First-principles data

* tolbachite (CuCl<sub>2</sub>) (space group #12), two-dimensional structure, 3-layer: r2SCAN+D3(BJ) IP 7.09 eV
* SnGeTiSiO<sub>8</sub> (space group #44), N<sub>O</sub> center (next to 1 Ge, 1 Si and 1 Ti), site fraction 1/24: DFT-PBEsol lattice parameter along the a axis 6.367 Å, length of lattice vector b 6.441 Å, c lattice constant 5.846 Å, average distance from the dopant site to its 3 nearest neighbors 1.968 Å, relative change in volume per atom 0.636 %